First-principles data

PBEsol run on LaSc₂NO₂ [P3̄m1], (112̄0) surface plane, 6.4 Å film finished: specific surface energy = 1.97 J m⁻²
PET-OMat-S (machine-learned potential) run on Pt₂Ni₈Ga [C2/m], (001) surface plane, 10.9 Å film finished: specific surface energy = 2.33 J m⁻²
EAM (force field) run on ZrTi₅ [P6̄2m], (101̄0) surface plane, 17.7 Å film finished: specific surface energy = 1.49 J m⁻²
r2SCAN run on Nb2Ru [P-3m1], (10-10) surface, 3.9 Å film finished: specific surface energy = 2.65 J m⁻²
PET-OMat-S (machine-learned potential) run on FePd5 [Cmmm], (010) surface, 22.9 Å film finished: specific surface energy = 1.47 J m⁻²
PBEsol run on Co₅Si [P4/mmm], (110) surface plane, 7.3 Å film finished: specific surface energy = 2.45 J m⁻²
PBEsol run on Sr2Ni3 [Cmce], (110) surface, 4.5 Å film finished: specific surface energy = 0.73 J m⁻²
r2SCAN run on Sc₃Si [Pnma], (110) surface plane, 8.2 Å film finished: specific surface energy = 1.43 J m⁻²